formula & symmetry & system & measured & theory & remark & surface formation energy [J m-2] \\
\hline
SrLa2 & P-3m1 & (10-11) surface, 12.4 Å film & - & SevenNet-0 (machine-learned potential) & - & 0.21 \\
La-Ir compound La$_8$Ir$_3$ & No. 148 & (0001) face, 12.2-Å-thick slab & - & GGA-PBEsol & - & 0.85 \\
CaYPt2 & P4/mmm & (110) surface, 7.3 Å film & - & MS-PBEl & doubtful: it includes the strain energy of another functional's geometry & 0.99 \\
Ir$_2$O$_2$F$_3$(110) surface & No. 15 & 8.7-Å-thick slab & - & GGA-PBEsol & - & 1.60 \\
Sr-Pd-Zn-Al compound SrPd$_2$ZnAl & No. 119 & (100) face, 6.3-Å-thick slab & - & HSE & doubtful: it includes the strain energy of another functional's geometry & 0.96 \\
V2Ru2Ga & Cmcm & (010) surface, 10.6 Å film & - & HSE & doubtful: it includes the strain energy of another functional's geometry & 3.59 \\
rock-salt gallium phosphide(001) surface & - & 12.7-Å-thick slab & GaP (zinc-blende, F-43m): surface energy = 1.9 J/m² ((110) face) & rSCAN & doubtful: it includes the strain energy of another functional's geometry & 0.44 \\
Mg-Au-Ga compound Mg$_6$AuGa & No. 139 & (100) face, 4.9-Å-thick slab & - & GGA-PBEsol & - & 0.71 \\
Ca-Ni-Ga compound Ca$_3$Ni$_2$Ga$_3$ & No. 12 & (010) face, 10.2-Å-thick slab & - & DFT-LDA & doubtful: it includes the strain energy of another functional's geometry & 1.45 \\
Sc4HfAl2 & R-3m & (0001) surface, 7.3 Å film & - & LDA (VWN) & doubtful: it includes the strain energy of another functional's geometry & 1.35 \\
Mg-In-Sn compound Mg$_4$In$_4$Sn & No. 139 & (001) face, 6.6-Å-thick slab & - & HSE & doubtful: it includes the strain energy of another functional's geometry & 0.60 \\
GeSiCSn(100) surface & No. 25 & 16.2-Å-thick slab & - & GGA-PBEsol & - & 0.59 \\
Cs$_2$Cd$_2$SnTe$_4$ (cesium cadmium tin telluride) & No. 12 & (010) face, 7.0-Å-thick slab & - & SevenNet-l3i5 (machine-learned potential) & - & 0.23 \\
MgPdF$_4$ (magnesium palladium fluoride) & No. 65 & (010) face, 13.3-Å-thick slab & - & HSE & doubtful: it includes the strain energy of another functional's geometry & 0.15 \\
Sc2ZrN2 & R-3m & (11-20) surface, 11.2 Å film & - & r²SCAN & - & 2.17 \\
KHI$_2$(100) surface & No. 140 & 11.8-Å-thick slab & - & LAK & doubtful: it includes the strain energy of another functional's geometry & 0.13 \\
SrCo$_2$Sb$_2$ (strontium cobalt antimonide) & No. 139 & (101) face, 8.0-Å-thick slab & - & GGA-PBEsol & - & 0.98 \\
CaMg2Rh & Pnma & (010) surface, 7.8 Å film & - & optPBE-vdW & doubtful: it includes the strain energy of another functional's geometry & 0.86 \\
LiGaSi$_2$O$_6$ clinopyroxene(001) surface & No. 15 & 5.0-Å-thick slab & - & r2SCAN+D4 & - & 1.64 \\
RhPt & I41/amd & (110) surface, 8.2 Å film & - & rev-vdW-DF2 & doubtful: it includes the strain energy of another functional's geometry & 2.63 \\
Mg-Zr-Pd-Ag compound MgZrPdAg & No. 216 & (110) face, 18.6-Å-thick slab & - & HSE & doubtful: it includes the strain energy of another functional's geometry & 1.22 \\
KTlCl$_2$ (potassium thallium chloride) & No. 160 & (11$\bar{2}$0) face, 6.5-Å-thick slab & - & r²SCAN & - & 0.20 \\
BaPt$_4$Si$_4$ (barium platinum silicide) & No. 87 & (100) face, 8.4-Å-thick slab & - & GGA-PBEsol & - & 1.35 \\
Y$_6$C$_2$N(010) surface & No. 12 & 5.3-Å-thick slab & - & BEEF-vdW & doubtful: it includes the strain energy of another functional's geometry & 1.42 \\